DFT results

Au_5 cluster on a 1T-PtSe$_2$ monolayer, lowest-energy 3D or upright configuration by r2SCAN+rVV10 → shortest Au-Au internuclear distance in the cluster 2.63 Å, shortest bond length to surface Se 2.41 Å, net Bader charge of the cluster -0.06 e, μ$_{spin}$(cluster), Hirshfeld 0.0 Bohr magnetons, binding energy of the cluster to the surface, relative to the free cluster in the same frozen geometry (positive if bound) 3.22 eV